Computed values

Q: What does r²SCAN give for CaLaAlO₄ in I4mm, #107?
A: The density is 5.31 g/cm³, the energy above competing phases is 29 meV/atom and the cohesive energy is 6.47 eV/atom.

Q: What does r²SCAN give for Y3Sb2Se in Immm?
A: The density is 5.83 g/cm³, the energy above competing phases is -3 meV/atom, the cohesive energy is 4.95 eV/atom and the states at Fermi level is 0.29 per eV per atom.